Computed values

hydrogen-terminated 4H-SiC(0001) with one Si-H bond per top-layer Si atom, etch step (*C)3Si• + COF2(g) → (*C)3SiF + COF(g) (the dangling bond taking F from COF2), 0.98 nm² slab model
functional: r2SCAN+rVV10
remark: on the hexagonally stacked one of this polytype's two terraces; charges from the smooth valence density
Bader charge of the reacting Si atom at the transition state: 2.46 e
Bader charge of the reacting C atom at the transition state: 2.06 e
Bader charge of the reacting F atom at the transition state: -0.65 e

amorphous SiO2 with 1.4 × 10¹⁴ free OH groups/cm², etch step (*O)Si(OH)3 + H2O(g) + H2O(g) → *OH + H2O(g) + Si(OH)4(g) (H2O breaking the last Si-O back bond, with a second H2O as the proton's relay; once the site has reacted with 2 H2O), surface Si with pre-reaction bonds to O of 1.62, 1.62, 1.63 and 1.64 Å, of which the 1.64 Å one breaks, lateral cell area 1.45 nm²
functional: r2SCAN+rVV10
remark: one patch of a glass that a learned potential made; one site of one small amorphous model; the surface is metastable, as it has a lower form; charges from the smooth valence density
Bader charge of the reacting Si atom at the transition state: 3.24 e